formula, space group, method, computed band gap [eV]
K₃LiCe₂S₆, "C2/m, no. 12", HSE06, 2.49